Simulation summary

[HSE06 hybrid DFT] Ga2AlAs3 [R3], Zn substituting for Al (site 2 of 2), 1 in 4 (remark: doubtful: it includes the strain energy of another functional's geometry): substitution energy = 1.40 eV